Computed values

r2SCAN on r2SCAN+rVV10 geometries predicts that an O atom (in C7H5CoO2; bonded to C, and to Hf of the surface) of reacted CoCp(CO)2 (turned into C7H7CoNO2 (with NH2 from the slab, on Hf)) on aminated m-HfO2(001) (3.8 μ-NH2 nm⁻², 3.8 μ-OH nm⁻²) (coverage 0.95 per nm²) (remark: the surface is metastable, as it has a lower form; other products may be lower) has a net Bader charge of the oxygen atom in the ground state of -1.25 e, a q_Bader(O) with the core hole (hole charge included) of -0.76 e and a Bader electrons gained by the adsorbate upon core-hole creation (overestimates the charge transfer) of 0.18.

rev-vdW-DF2 predicts that the band of the twist of CH2 bonded to two C (mixed with the twist of CH2 bonded to C and Si; one mode per cell) at the reacting site after the step Si-H* + Si(nPr)Cl3 → Si-Si(nPr)Cl2* + HCl on Si(100)-(2×1):H with one H bonded to each Si of every dimer (1.2 nm² cell) (remark: not checked against measurements; the product may have lower forms) has a per-cell infrared absorption intensity for light polarized normal to the surface of 0.3 km/mol.

DFT-PBEsol gives the band of the C-C stretch of CH bonded to two C and Ru (the lower in wavenumber of 2 such; one mode per cell) at the reacting site before the step O-Ru(C5H5)* + H2O + H2O → O-Ru(OH)* + CpH + H2O (earlier: RuCp2 binds at O-H and loses Cp as CpH) on α-cristobalite SiO2(101) with 4.9 single silanols per nm² (1.6 nm² cell) (remark: not checked against measurements; rough, from few k-points) a sum of the two in-plane components of the infrared intensity per cell of 1.5 km/mol.

DD-PBE0 on HSE06 geometries gives C on Al's site next to Si on Al's site in alpha-Al2O3 (space group R-3c) (charge -1, spin 1/2, about C1 symmetry, nucleus: Al with 6 O at 1.83 to 2.10 Å, 3.13 Å from the atom with the most spin) a ²⁷Al quadrupolar coupling constant of 5.09 MHz and a Voronoi atomic spin population ρ of 0.005 electrons.

harmonic transition-state theory on r2SCAN+rVV10//rev-vdW-DF2 predicts that the reaction Ir(C2H4)2(Cp)* + O* → Ir(cyclo[CCHCHCHCH])(C2H4)2* + OH* on Ir(100) (remark: the same calculation in rev-vdW-DF2 missed its lab check on barriers; an adsorbate's ring lies on the surface, and has nearly left its metal; DFT didn't follow the whole path) has a log10(k_rev/s⁻¹) at 300 °C, per site at unit coverages of -21.1.